Task: estimate the HSE06 result for LaAg4 (space group I4/mmm).
Answer: mean density of states in a window of roughly ±0.4 eV centred on E_F 0.389 states/eV per atom

Task: estimate the PBEsol result for Ca2Ag2Al (space group Immm, #71).
Answer: min. optical phonon freq. at Γ (imag. as negative) 86.22 cm⁻¹

Q: What does r²SCAN give for MnFe2Ni (space group I4/mmm) (+2% biaxial strain in the (001) plane) (remark: doubtful: it relaxed to a cell whose proportions differ from the given one's by over 8%)?
A: The mean atomic volume is 12 Å³/atom.

Q: What does HSE06 give for ScZr2MgN (space group P4/mmm) (+1.6% biaxial strain in the (001) plane)?
A: The theoretical bandgap energy is 0.0 eV.